DFT results

[PET-OMat-S (machine-learned potential)] Sr2Zn2In2CdGa3 in C2: transverse sound velocity vt of the polycrystalline aggregate = 1.745 km s⁻¹, Debye temperature from elastic constants = 200.6 K
[PBEsol] rubidium strontium rhodium fluoride (RbSrRhF6) in P312: elastic stiffness coefficient c33 = 56.69 GPa, elastic stiffness coefficient c44 = 26.95 GPa, polycrystalline Poisson's ratio ν (Hill average) = 0.347, longitudinal acoustic velocity (polycrystalline average) = 4.280 km s⁻¹, transverse sound velocity vt of the polycrystalline aggregate = 2.070 km s⁻¹, Debye temperature from elastic constants = 269.2 K
[AK13] strontium cadmium oxide (SrCd2O3) in Immm: mean high-frequency relative permittivity = 4.361, directionally averaged long-wavelength refractive index = 2.088
[r2SCAN] MnCo in Pmma, +0.5% biaxial strain in the (001) plane: lowest q = 0 optical phonon frequency ν_opt (minus sign if imaginary) = 155.6 cm^-1
[r2SCAN] Ta2NbSi3C6 in P3m1: mean atomic volume = 12.3 Å³/atom
[PET-MAD-S 1.6 (machine-learned potential)] Ti3ZnN2 in P63/mmc (remark: without LO-TO splitting): highest Γ-point phonon frequency = 574 cm^-1
[r2SCAN] ScPdIn2 in P4/mmm: heat of formation = -0.57 eV atom⁻¹
[PBEsol] CdSe in P42/mnm (remark: without LO-TO splitting): highest Γ-point phonon frequency = 195 cm^-1
[HSE06] Al2BiSbTe4 in P2/m (remark: doubtful: it includes the strain energy of another functional's geometry): heat of formation = -0.10 eV atom⁻¹
[PBEsol] titanium platinum ruthenium silicide (Ti2PtRuSi2) in Pmn21: heat of formation = -0.97 eV atom⁻¹
[r2SCAN] chromium cadmium indium fluoride (CrCdInF6) in P312, at the lattice parameters of MoCdInF6: magnetic moment = 0.33 μ_B/atom
[PBEsol] InGaAl2O6 in R-3, +1% uniaxial strain along [0001]: mean atomic volume = 10.7 Å³/atom